Computed values

1. Sc4Ni (I4/m): r2SCAN density 3.735 g/cm³, mean distance to the nearest neighbour 2.727 Å, lattice constant a 8.046 Å, lattice constant c 3.276 Å, mean distance from the Ni site to its 8 nearest neighbours 2.727 Å
2. ordered Hg0.6Zn0.4S (Cm), on the lattice of Hg3Zn2Se5: HSE06 calculated smallest direct gap 0.951 eV
3. Ce2NOCl (P3m1): PBEsol net moment 0.40 μB/atom
4. MoB (I41/amd), +1% uniaxial strain along [001]: vdW-DF2 calculated band gap 0.00 eV; vs observed: unstrained MoB (α, I41/amd): band gap 0 eV (metallic, no gap)
5. Mg2CdI6 (C2/m), at 8 GPa: DSH calculated smallest direct gap 3.745 eV
6. dicobalt boride (I4/mcm), -1.2% biaxial strain in the (001) plane: r2SCAN (remark: doubtful) orbital moment of the most magnetic element 0.035 μB, energy relative to the unstrained cell 3.753 meV/atom, mean in-plane stress, positive in tension -6.267 GPa
7. β-stannous selenide: rev-vdW-DF2 density 6.128 g/cm³, mean distance to the nearest neighbour 2.742 Å, lattice constant a 4.265 Å, lattice constant b 11.76 Å, lattice constant c 4.272 Å, shortest distance from Sn to another atom 2.742 Å; vs observed: SnSe (orthorhombic distorted rock salt, Pnma): density 6.18 g/cm³ (300 K)
8. ordered Mg0.4Zn0.6S0.4Se0.6 (Imm2): WC volume 23.0 Å³/atom